DFT results

| Formula | Space group | Case | Functional | Remark | Result |
|---|---|---|---|---|---|
| a-InGaZnO₄ at a low density of 5.53 g/cm³ | - | O atom (bonded to 2 In and 1 Zn; 3.32 Å from the defect) at an O vacancy with one H 2.5 Å away (charge -1; as H on metal; the missing O was bonded to 4 In; the metals nearest to the vacant site are In at 1.9 Å, In at 2.0 Å, In at 2.5 Å, In at 2.7 Å and Ga at 3.6 Å) | HSE06 on r²SCAN geometries | such values missed their lab check; a learned potential made the glass; metals trap two of the electrons, and in HSE06 such forms are almost never as stable as charge +1; includes a lasting rearrangement of the glass | ¹⁷O quadrupole coupling C_Q (eQV_zz/h) 4.88 MHz |
| GaAs (gallium arsenide) | - | pair made of Be replacing Ga and Sn replacing Ga, charge 0, atom: Sn with 4 As at 2.60 to 2.61 Å, part of the defect | HSE06 ΔSCF on r²SCAN geometries | such values missed their lab check, which had only other elements; one k-point can split like atoms by about 0.3 eV | ΔEB(Sn 3d) relative to Sn_Ga (q = +1) -0.27 eV |
| gas-phase reaction MoH2Cp2 + SiH(OSiH3)3 → MoH(Si(OSiH3)3)Cp2 + H2 | - | second reactant: a molecular model of a hydride; surface modeled: silica | ωB97M-V//ωB97X-D3(BJ) | not checked against measurements | ΔH‡ (298 K, singlet path, vs. separated reactants) 172.7 kJ/mol |
| Si₂H₆* → SiH₃SiH₂* + H* on Si-terminated Mo₃Si(110) with 8.9 Si/nm² preadsorbed | - | surface cell area 1.35 nm² | rev-vdW-DF2 | this method missed its lab check on clean surfaces' barriers | barrier height from the adsorbed reactant to the transition state 0.51 eV; reverse barrier height, Eb,rev, from products at infinite separation on the surface 1.42 eV; apparent activation energy relative to the gas-phase reactant 0.05 eV |
| short-circuited HfN(111)/Hf₀.₅Zr₀.₅O₂(001)/HfN(111) capacitor with a polar Pca2_1 film and N-terminated electrodes | - | tFE = 8 cation layers, ordered cations, B1-HfN strained to the FE lattice, abrupt monodomain model, P vs. cubic fluorite | PBEsol on r²SCAN+rVV10 geometries | not checked against measurements; the electrode is strained by up to 5.3%; an electrode reconstructed; sensitive to spin | E⊥ in the film (normal to the film plane, negative if opposing P) -3.6 MV/cm |
| amorphous Ga2O3 | - | Ga atom (bonded to 6 O at 1.95 to 2.13 Å), defect-free, quenched sample 5 | r²SCAN with semicore states | such values missed their lab check; a learned potential made the glass; the sign means little, as η is near 1 | ⁷¹Ga QCC (C_Q) -4.7 MHz |
| 4H-SiC | P6₃mc | pair made of Cl replacing C and vanadium replacing Si, 4H polytype, charge +3, spin 1/2, on the quasi-cubic site of C and the quasi-cubic site of Si, about Cs symmetry, nucleus: C with 3 Si at 1.86 to 1.87 Å and 1 V at 1.95 Å, 1.95 Å from the atom with the most spin, mean of 2 alike | PBEsol on HSE06 geometries | - | isotropic ¹³C hyperfine coupling constant -9.76 MHz; b(¹³C) (where A∥ = a + 2b) 3.56 MHz; net spin within the atom's Voronoi cell 0.026 electrons |
| monoclinic ZrO2 | P21/c | As on O's site, on the O site with 3 Zr neighbours at a mean 2.09 Å, net spin 0 μB at charge +1 and 1 μB at charge 0, in a metastable form at charge +1 | r2SCAN | it has rearranged away from the named sites; a lower electronic state was found; one charge is never the lowest (negative U); such energies were too low in their lab check | vertical photoionization energy for electron emission from charge state 0 2.91 eV |